{"compound": "ZrNbN2", "space_group": "P4/mmm", "method": "PW91", "calculated band gap E_g [eV]": 0.00}
{"compound": "Ta2Se8I", "space_group": "I422", "system": "+1.6% biaxial strain in the (001) plane, other dimensions held", "method": "DFT (PBE)", "calculated band gap E_g [eV]": 0.00, "measured": "unstrained Ta2Se8I (I422): band gap 0.26 eV (Peierls gap 2Δ of the charge-density-wave state)"}
{"compound": "rhombohedral TaSiGeC", "space_group": "R3m, No. 160", "method": "DFT (PBE)", "calculated band gap E_g [eV]": 0.00}
{"compound": "LiGaSTe", "space_group": "Aem2", "method": "DFT (PBE)", "calculated band gap E_g [eV]": 0.78}
{"compound": "rhombohedral SnZnS2", "space_group": "R3m, No. 160", "system": "on the lattice of SnZnSe2", "method": "DFT (LDA)", "calculated band gap E_g [eV]": 0.85}
{"compound": "tetragonal SrPbTi2O6", "space_group": "P4/mmm, No. 123", "system": "-3% biaxial strain in the (001) plane", "method": "hybrid DFT (HSE06)", "calculated band gap E_g [eV]": 2.96, "measured": "Pb0.5Sr0.5TiO3 (alloy): optical gap 3.55 eV (film)"}
{"compound": "hexagonal KScSiO4", "space_group": "P63, No. 173", "method": "SCAN", "calculated band gap E_g [eV]": 4.74}
{"compound": "orthorhombic Mo2PtAg", "space_group": "Pmm2, No. 25", "system": "-2.4% uniaxial strain along [010]", "method": "revPBE", "calculated band gap E_g [eV]": 0.00}
{"compound": "cubic K2TlScBr6", "space_group": "Fm-3m, No. 225", "system": "on the lattice of K2TlGaBr6", "method": "BLYP", "calculated band gap E_g [eV]": 2.42}
{"compound": "MoS2", "system": "sheet", "method": "HSE06@PBE", "calculated band gap E_g [eV]": 2.39}
{"compound": "orthorhombic Fe2CoNi", "space_group": "Pmmm, No. 47", "system": "+1% uniaxial strain along [010], other dimensions held", "method": "DFT (LDA)", "calculated band gap E_g [eV]": 0.00}
{"compound": "hexagonal NbMoS4", "space_group": "P-6m2, No. 187", "system": "+4.5% biaxial strain in the (0001) plane, other dimensions held", "method": "GFN1-xTB (tight binding)", "calculated band gap E_g [eV]": 0.00}